Simulation summary

Calculations on the (100) surface plane of Ga5N2P3 (Imm2) (7.1 Å thick layer) with PBEsol yield a calculated E_g^dir of 1.560 eV.
Calculations on the (110) surface plane of ordered In0.5Ga0.5Sb (Pmc2_1) (15.4 Å thick layer) with SCAN+rVV10 yield a calculated E_g^dir of 0.435 eV. In the lab, bulk In0.5Ga0.5Sb (alloy, F-43m) shows a band gap of 0.43 eV.